Formula  Symmetry  Case  Method  Result
WMoSe2Te2  Pm  sheet, 1 layer  PBE+D3(BJ)  mean NN distance 2.593 Å; geometric thickness (center to center of the outermost atoms) 3.778 Å; length of lattice vector a 3.387 Å; unit cell dimension b 5.844 Å
AlGa3N2P2  Pm  -  GGA-PBEsol  highest Γ-point phonon frequency of the simulation cell 580.3 cm-1; mixing energy relative to Ga2NP and Al2NP in the Pmn21 structure -31.69 meV atom⁻¹
Be2Zn4Te2SSe3  Cm  -  GGA-PBEsol  calculated energy band gap 1.0 eV
Au2InGa2  -  (0001) film, about 13 Å thick (on the ordered crystal's own axes), with Al for the outermost Ga  GGA-PBEsol  work function φ 4.2 eV